TbTl₉ in No. 65 by r2SCAN => atomic volume 28.7 Å³ per atom
Os2Rh in Cmcm by PBE => magnetic moment 0.00 μ_B/atom
SmNbO4 in P2/c by r2SCAN, at 300 K with vibrations => equilibrium volume at 300 K (r2SCAN + phonons) 12.94 Å³ per atom
TiSb2O5 in Pbcn by HSE06 => calculated Eg 1.95 eV
YTh3C4 in Pm-3m by r2SCAN => calculated Eg 0.00 eV
TlBiMo₂O₈ in No. 23 by r2SCAN (remark: or more) => maximum directional electron effective mass 50 m0, highest hole effective mass in any crystal direction 50 m0
Th2CN in R-3m by PBE => calculated density 11.06 g/cm3, formation energy with respect to competing phases -17 meV/atom, cohesive energy (E_coh) 7.36 eV/atom, Fermi-level density of states 0.34 per eV per atom
CuFeS₂ in No. 115 by HSE06 => calculated Eg 1.48 eV [observed: CuFeS2 (chalcopyrite, I-42d): band gap = 0.53 eV]
Li₂GeTeO₆ in No. 146, temperature: 300 by Boltzmann equation in PET-MAD, on a structure that the potential relaxed and DFT didn't => off-diagonal share of the lattice thermal conductivity at 300 K in an MLIP-based BTE calculation 5 %, four-phonon scattering fraction for heat-carrying phonons at 300 K (BTE, MLIP) 9 %, MLIP-BTE mean free path Λ50 at 50% thermal conductivity accumulation at 300 K 29.8 nm
BiSbSe₂S in No. 156 by r2SCAN+D4 => lowest zone-center optical phonon frequency 43 cm^-1, maximum zone-center phonon frequency with LO-TO splitting 253 cm^-1, average polar-mode frequency ⟨ω⟩ 57 cm^-1
ordered chalcopyrite ZnSnP₂ by r2SCAN => magnetic moment 0.00 μ_B/atom
Lu3Al2F15 in P-1 by r2SCAN (remark: without LO-TO splitting) => ω_max(Γ) 666 cm^-1
MgBeGeSe₄ in No. 82 by HSE06 => calculated Eg 2.61 eV
B1 CsH by PBEsol's bands and phonons, by Fröhlich's formula => Fröhlich polaron coupling constant (electron or hole, whichever is larger) 2.1
altaite (PbTe) by PET-MAD, in a cluster expansion on structures that the potential relaxed and DFT didn't => antisite fraction at 1000 K from an MLIP-based cluster expansion 0.0 %
Ba₂MgZnS₄ in No. 8 by an optimally tuned hybrid (PBE-based, with a spin-orbit correction) => calculated difference between the minimum direct gap and the fundamental gap with the optimally tuned hybrid functional 0.17 eV